* SnHgNa2S3Te (space group Cm): r²SCAN hole effective mass (harmonic mean over directions) 1.069 m_e
* CdCaSi (space group P63/mmc): HSE06 formation energy from the elements -0.3 eV per atom
* Cu5Ag (space group P4/mmm), at a pressure of 5 GPa: r²SCAN mean atomic volume 12 Å3/atom
* InYSiGeO7 (space group P1): SevenNet-0+D3(BJ) (machine-learned potential) formation energy from the elements -2.5 eV per atom